{"compound": "NaMgPO4 (sodium magnesium phosphate)", "space_group": "P21/c", "method": "r2SCAN", "ΔEf [eV atom⁻¹]": -2.65}
{"compound": "KBOS", "space_group": "Cmc21", "method": "PBE", "ΔEf [eV atom⁻¹]": -1.61}
{"compound": "Al6Cu3Ir", "space_group": "P3m1", "method": "r2SCAN", "ΔEf [eV atom⁻¹]": -0.45}
{"compound": "Au2Mg", "space_group": "I4/mmm", "method": "r2SCAN", "ΔEf [eV atom⁻¹]": -0.47}
{"compound": "Al2Cu9Li5Si4", "space_group": "P-4m2", "method": "r2SCAN", "ΔEf [eV atom⁻¹]": -0.22}
{"compound": "H4P2O2", "space_group": "P1", "method": "r²SCAN+D4", "ΔEf [eV atom⁻¹]": -0.70}
{"compound": "VMnNaO4", "space_group": "C2/c", "method": "r²SCAN+U", "ΔEf [eV atom⁻¹]": -2.27}
{"compound": "Y3AsTe2Cl2", "space_group": "Cmmm", "method": "r²SCAN+rVV10", "ΔEf [eV atom⁻¹]": -2.01}